Calculated properties

The (100) surface plane of Co1 Pd5 [Cmmm, No. 65] (5.7 Å film) was studied in PET-OMat-S (machine-learned potential), where its surface energy equals 1.60 J/m².